First-principles data

Task: estimate the DFT-HSE06 result for orthorhombic B3N2P (Imm2, #44) (-1.5% biaxial strain in the (100) plane, other dimensions held).
Answer: calculated band gap 1.71 eV

Task: estimate the DFT-HSE06 result for tetragonal Ba2NbSnO6 (P4/mmm, #123).
Answer: calculated band gap 0.00 eV

Q: What does TM give for BaSrAuAs (F-43m)?
A: The calculated band gap is 0.54 eV.

Q: What does DFT-HSE06 give for trigonal LiIrSe2 (P-3m1, #164)?
A: The calculated band gap is 1.68 eV.

Task: estimate the r2SCAN+SOC result for rhombohedral CaAu2Si (R-3m, #166) (on the lattice of CaCu2Si).
Answer: calculated band gap 0.00 eV

Q: What does rVV10 give for trigonal TiMo2Se6 (P3m1, #156)?
A: The calculated band gap is 0.00 eV.

Q: What does DFT-r2SCAN give for rhombohedral LiAgF2 (R-3m, #166)?
A: The calculated band gap is 2.19 eV.

Task: estimate the SCAN result for tetragonal MgGaAl (I4mm, #107).
Answer: calculated band gap 0.00 eV